Computed values

- ordered In$_{0.5}$Ga$_{0.25}$Al$_{0.25}$Te in I$\bar{4}$2m, lead on the indium site, 1 out of 8: HSE06 hybrid DFT calculated gap between filled and empty levels 0.000 eV
- In4Hf2SnO12 in P1: DSH calculated band gap 4.6 eV
- Fe3Co5Pt in Imm2: PET-OMat-S (machine-learned potential) bulk modulus 157 GPa
- YF$_{3}$ in P$\bar{3}$c1: SevenNet-l3i5 (machine-learned potential) formation energy -4.1 eV per atom; vs experimental value: YF3 (Pnma): formation enthalpy -1718.8 kJ/mol, or -4.4535 eV/atom (298 K)
- wolframite-type ScTaO4 in P2/c, In substituting for Ta, 1 in 8: MGGAC net spin moment of the cell 2.004 μB, largest spin moment on one atom 0.695 μB
- AgAuCu2In8 in I4/mmm: SCAN density of states within about 0.4 eV of the Fermi level 0.336 states/eV per atom
- Co$_{3}$Pd$_{2}$CuSe$_{8}$ in R3m: SOGGA density of states within about 0.4 eV of the Fermi level 0.505 states/eV per atom
- ordered CdSe$_{0.5}$Te$_{0.5}$ in P3m1, iodine on the tellurium site, 1 out of 9: r2SCAN meta-GGA lattice constant a 4.511 Å, lattice constant c 7.371 Å, mean distance from the doped site to its 4 nearest neighbours 3.071 Å, change in volume per atom 1.496 %
- Ti$_{4}$InC$_{2}$P in P$\bar{6}$m2, tantalum on the titanium site (site 2 of 2), 1 out of 16: GGA-PBEsol substitution energy 0.2 eV
- GeSb$_{2}$Te$_{4}$ in R$\bar{3}$m, iodine on the tellurium site (next to 3 Ge and 3 Te), 1 out of 16: MACE-MPA-0 (machine-learned potential) substitution energy -0.5 eV
- ordered In$_{0.75}$Ga$_{0.25}$Se in Cm, isolated sheet, thickness 1 layer: TASK (remark: doubtful) electron affinity 3.5 eV
- CsLiPbSe2 in C2/m, (110) surface, 8.6 Å film: HSE03+SOC calculated smallest direct gap 2.247 eV
- Co5Ag3 in P2/m: r2SCAN meta-GGA density of states within about 0.4 eV of the Fermi level 0.737 states/eV per atom, spin polarisation near the Fermi level -65.75 %, largest spin moment on one atom 1.950 μB
- CoAuIn3 in P3m1, neutral Co vacancy, 30-atom cell, from the pure elements: MACE-MPA-0 (machine-learned potential) formation energy -0.1 eV
- Ag$_{5}$Al in Cm, tin on the aluminum site, 1 out of 6: r2SCAN meta-GGA lattice constant a 10.65 Å, lattice constant b 2.935 Å, lattice constant c 6.837 Å, mean distance from the doped site to its 12 nearest neighbours 2.928 Å, change in volume per atom 1.406 %
- WMo$_{2}$S$_{3}$Se$_{3}$ in P3m1, phosphorus on the selenium site (site 2 of 3), 1 out of 12: r²SCAN+D3(BJ) lattice constant a 3.237 Å, lattice constant c 18.73 Å, mean distance from the doped site to its 3 nearest neighbours 2.379 Å, change in volume per atom -1.292 %